Computed values

Calculations on a ZrTiZnGa(100) slab in I-4m2, tetragonal (6.2 Å film) with DFT-PBEsol yield a vacuum work function of 3.9 eV.

With MGGAC, we obtain for the (10-11) surface of MgZr2 in C2/m (10.9 Å film) a vacuum work function of 3.8 eV.

Calculations on the (001) surface of Ir2Rh in Immm (16.2 Å film) with DFT (LDA) yield a vacuum work function of 4.9 eV.

With DFT (LDA), we obtain for a CaCu2Al(10-10) slab in P63/mmc, hexagonal (10.9 Å film) a vacuum work function of 3.1 eV.